Simulation summary

We ran r2SCAN+U on BaFeSn2F8 (P-1) and found that its electrons per atom (filled shells, Sn 5p) is 0.9, its band centre from the valence band top (filled shells, Sn 5p) is -4.27 eV, its electrons per atom (filled shells, F 2p) is 5.7 and its band centre from the valence band top (filled shells, F 2p) is -4.78 eV.
When CaSc4Cu5 (P4/mmm) is calculated with r2SCAN meta-GGA, the plasma frequency is 4.43 eV, the rms Fermi velocity is 4.68 ×10⁵ m/s, the resistivity times mean free path is 12.2 ×10⁻¹⁶ Ω m², the lowest plasma frequency is 3.06 eV, the highest plasma frequency is 4.97 eV and the resistivity times mean free path along best axis is 10.0 ×10⁻¹⁶ Ω m².
We ran r2SCAN meta-GGA on Pt2Cu2ZnGa2 (C2/m) and found that its mean Bader basin volume (Pt) is 19.0 Å³, its mean Bader basin volume (Cu) is 11.9 Å³, its mean Bader basin volume (Zn) is 10.6 Å³ and its mean Bader basin volume (Ga) is 12.1 Å³.
We ran r2SCAN meta-GGA on NiCoPdS4 (Imma) and found that its states at the Fermi level is 0.37 per eV per atom.